{"compound": "amorphous WO₃ with 4.1 × 10¹⁴ OH/cm² (model of W native oxide)", "system": "tris(acetylacetonato)ruthenium adsorbed, 1.46 nm² cell, gas at 10 Pa", "method": "transition-state theory on r2SCAN+rVV10", "remark": "not checked against measurements; one patch of a glass that a learned potential made", "common logarithm of the fraction of sites occupied by the intact molecule at equilibrium at 250 °C, disregarding reactions": -2.4}
{"compound": "clean Ru(10-10) surface", "system": "(dimethylamino)trimethylsilane adsorbed, 0.92 nm² cell, gas at 10 Pa", "method": "transition-state theory on optB88-vdW//r2SCAN+rVV10", "remark": "not checked against measurements; its electronic state is in doubt; r2SCAN+rVV10's magnetism here may be an artefact", "common logarithm of the fraction of sites occupied by the intact molecule at equilibrium at 250 °C, disregarding reactions": -0.1}
{"compound": "hydroxylated ZrO₂(-111) in the monoclinic phase, with 4.5 bridging OH/nm²", "system": "MoCl5 adsorbed on a full inhibitor layer of acetic acid (bound by AcOH + OH* → C2H3O2* + H2O; 4.5 per nm²), less one molecule per cell,, 1.33 nm² cell, gas at 10 Pa", "method": "transition-state theory on optB88-vdW//r2SCAN+rVV10", "remark": "not checked against measurements; with estimated vibrations", "common logarithm of the fraction of sites occupied by the intact molecule at equilibrium at 400 °C, disregarding reactions": -6.2}
{"compound": "clean W(110) surface", "system": "H2 adsorbed on a full inhibitor layer of 3-hexyne (bound by hexyne → C6H9* + ½ H2; 3.4 per nm²), 1.48 nm² cell, gas at 10 Pa", "method": "transition-state theory on optB88-vdW//r2SCAN+rVV10", "remark": "r2SCAN+rVV10 missed its lab check on layers' densities and losses", "common logarithm of the fraction of sites occupied by the intact molecule at equilibrium at 250 °C, disregarding reactions": -8.2}
{"compound": "amorphous TiO₂ with 4.1 OH/nm²", "system": "MoOF4 adsorbed, 1.46 nm² cell, gas at 10 Pa", "method": "transition-state theory on rev-vdW-DF2//r2SCAN+rVV10", "remark": "not checked against measurements; one patch of a glass that a learned potential made", "common logarithm of the fraction of sites occupied by the intact molecule at equilibrium at 250 °C, disregarding reactions": -4.2}
{"compound": "a-Si₃N₄ with 4.3 NH₂/nm² and 4.3 NH/nm²", "system": "trimethoxy(phenyl)silane adsorbed, 1.16 nm² cell, gas at 10 Pa", "method": "transition-state theory on optB88-vdW//r2SCAN+rVV10", "remark": "not checked against measurements; one patch of a glass that a learned potential made; the reference surface relaxed to a lower form; the slab has a lower form", "common logarithm of the fraction of sites occupied by the intact molecule at equilibrium at 250 °C, disregarding reactions": -3.9}
{"compound": "amorphous HfO₂ with 6.7 OH/nm²", "system": "trichloro(cyclopentadienyl)hafnium adsorbed on a full inhibitor layer of bis(dimethylamino)dimethylsilane (bound by SiMe2(NMe2)2 + H* → SiC4H12N* + C2H7N; 1.7 per nm²), less one molecule per cell,, 1.19 nm² cell, gas at 10 Pa", "method": "transition-state theory on ωB97M-V//r2SCAN+rVV10", "remark": "not checked against measurements; one patch of a glass that a learned potential made; with estimated vibrations", "common logarithm of the fraction of sites occupied by the intact molecule at equilibrium at 250 °C, disregarding reactions": -2.7}
{"compound": "amorphous SiO₂ with 4.1 OH/nm²", "system": "tetrakis(dimethylamido)hafnium adsorbed on a full inhibitor layer of HCOOH (bound by HCOOH + OH* → CHO2* + H2O; 4.1 per nm²), 1.45 nm² cell, gas at 10 Pa", "method": "transition-state theory on HSE06-D3(BJ)//r2SCAN+rVV10", "remark": "not checked against measurements; one patch of a glass that a learned potential made; the slab has a lower form; with estimated vibrations", "common logarithm of the fraction of sites occupied by the intact molecule at equilibrium at 250 °C, disregarding reactions": -11.4}
{"compound": "clean Cu(111) surface", "system": "tetrakis(dimethylamido)hafnium adsorbed on a full inhibitor layer of 1-octanethiol (bound by OctSH → C8H17S* + ½ H2; 6.1 per nm²), less one molecule per cell,, 1.48 nm² cell, gas at 10 Pa", "method": "transition-state theory on rev-vdW-DF2//r2SCAN+rVV10", "remark": "not checked against measurements; with estimated vibrations", "common logarithm of the fraction of sites occupied by the intact molecule at equilibrium at 250 °C, disregarding reactions": -11.0}
{"compound": "amorphous MoO3 with 4.1 OH per nm² (a model of molybdenum's native oxide)", "system": "MoO2Cl2 adsorbed on a full inhibitor layer of butylphosphonic acid (bound by BuPO3H2 + OH* → PC4H10O3* + H2O; 3.4 per nm²), 1.46 nm² cell, gas at 10 Pa", "method": "transition-state theory on optB88-vdW//r2SCAN+rVV10", "remark": "not checked against measurements; one patch of a glass that a learned potential made; with estimated vibrations", "common logarithm of the fraction of sites occupied by the intact molecule at equilibrium at 400 °C, disregarding reactions": -8.7}
{"compound": "bare TiN(100) slab", "system": "butylphosphonic acid adsorbed, 1.16 nm² cell, gas at 10 Pa", "method": "transition-state theory on r2SCAN+rVV10", "remark": "not checked against measurements; the adsorbed molecule has all but reacted", "common logarithm of the fraction of sites occupied by the intact molecule at equilibrium at 250 °C, disregarding reactions": -0.5}
{"compound": "amorphous Al₂O₃ with 7.2 OH/nm²", "system": "Mo(CO)6 adsorbed on a full inhibitor layer of pivalic acid (bound by tBuCOOH + OH* → C5H9O2* + H2O; 3.6 per nm²), 1.11 nm² cell, gas at 10 Pa", "method": "transition-state theory on ωB97M-V//r2SCAN+rVV10", "remark": "not checked against measurements; one patch of a glass that a learned potential made; the slab has a lower form; with estimated vibrations", "common logarithm of the fraction of sites occupied by the intact molecule at equilibrium at 250 °C, disregarding reactions": -9.4}